Simulation summary

Task: estimate the r²SCAN result for SrZnSn2 (P21/m).
Answer: V/N 27.3 Å3/atom

Task: estimate the PET-OMat-S (machine-learned potential) result for V2NiRu7Si6 (Fmm2).
Answer: V/N 12.7 Å3/atom

Q: What does LDA give for MgSc6Sn (P-6m2)?
A: The V/N is 21.8 Å3/atom.

Task: estimate the r²SCAN result for TaAg3 (P4/mmm).
Answer: V/N 17.7 Å3/atom

Task: estimate the GGA-PBEsol result for Ga2SiGeO6 (P31m).
Answer: V/N 12.1 Å3/atom

Task: estimate the r²SCAN result for Lu4Te3S3O (C2).
Answer: V/N 24.7 Å3/atom

Task: estimate the PET-OMat-S (machine-learned potential) result for HfNi2Te3 (C2/m).
Answer: V/N 23.3 Å3/atom

Task: estimate the PET-OMAD-S (machine-learned potential) result for CsK5S6 (Amm2).
Answer: V/N 31.0 Å3/atom